DFT results

compound & symmetry & system & theory & remark & result \\
\hline
Cu₃VSe₂Te₂ & Cmm2, #35 & phosphorus at the tellurium position (P_Te), 1 in 8 & vdW-DF2 & doubtful: it includes the strain energy of another functional's geometry & substitution energy 0.43 eV \\
In₅P₃Sb₂ & C2, #5 & (100) surface plane, 4.8 Å film & PBEsol & - & WF 4.12 eV \\
Nb₂Pt & P4/nmm, #129 & - & vdW-DF3-opt2 & - & atomic volume 17.0 Å³/atom \\
SnGe₂Si₁₃ & P-42m, #111 & neutral oxygen interstitial (Oᵢ), 32-atom cell & B1WC & - & theoretical widest gap in the density of states around EF 1.113 eV; theoretical HOMO-LUMO gap 1.113 eV \\
CuSn₂GaO₄ & C2/m, #12 & neutral copper vacancy (V_Cu), 32-atom cell & r2SCAN & - & average outward movement of the atoms coordinating the defect site 0.160 Å; max. displacement of host atoms 0.160 Å \\
Zr₄N₅ & I4/m, #87 & (100) surface plane, 14.4 Å film & r2SCAN & - & specific surface energy 1.47 J m⁻² \\
PdPtSn4 & P4/mmm & - & PET-MAD-S 1.6 (machine-learned potential) & - & atomic volume 22.9 Å³/atom \\
Zn₃STeSe & Cc, #9 & - & HSE06 & - & theoretical energy gap 2.29 eV \\